Computed values

* Cd2Sn2STe3 [Pmmm]: PET-MAD-S 1.6 (machine-learned potential) (remark: without LO-TO splitting) maximum zone-center phonon frequency (no LO-TO splitting) 156 cm-1